Formula & System & Theory & Remark & Result \\
\hline
adsorbed CH$_{3}$CC on Ru(0001) with preadsorbed CN at 2.0 per nm² & surface cell area 1.02 nm² & rev-vdW-DF2 & this method missed its lab check on clean surfaces & formation energy with CH$_{4}$(g) and H$_{2}$(g) as reference states 2.27 eV; weakening of adsorption relative to the clean surface (positive if weaker) 0.04 eV \\
amorphous InGaZnO4 of low density (4.75 g/cm³) & In atom (with a share of the trapped electrons; neighbours O at 2.15, 2.18 and 2.19 Å; nearest metal Ga at 2.77 Å; 1.6 Å from the defect) at an O vacancy (charge 0; the missing O was bonded to 1 In and 1 Ga; nearest metals In at 1.6 Å, Ga at 1.6 Å, In at 3.2 Å, Zn at 3.6 Å and Ga at 3.8 Å) & DFT (r2SCAN) & such values missed their lab check, which had only other elements; a learned potential made the glass & ¹¹⁵In quadrupolar coupling constant C_Q -313 MHz; asymmetry parameter η of the electric field gradient tensor 0.67 \\
the reaction cyclo[CCH2CHCHCHCH2CH2CH]* → cyclo[CCHCH2CH2CHCHCHCH]* + H* on Si-terminated IrSi(011) (axes b < a < c) & - & harmonic transition-state theory on r2SCAN+rVV10//rev-vdW-DF2 & the same calculation in rev-vdW-DF2 missed its lab check on barriers & log10 k$_{f}$(200 °C) in s⁻¹ 8.6; log10 k$_{f}$(300 °C) in s⁻¹ 9.4; log10 k$_{f}$(400 °C) in s⁻¹ 10.0; log₁₀(k_−1/s⁻¹), reverse step, per site with θ = 1 for each reacting adsorbate, T = 300 °C 8.2 \\
the gas-phase reaction Al(vinyl)3 → AlH(vinyl)2 + C2H2 & - & r2SCAN-D4//PBE0-D3(BJ) & not checked against measurements & ΔH$_{rxn}$ at 298 K 193.5 kJ/mol \\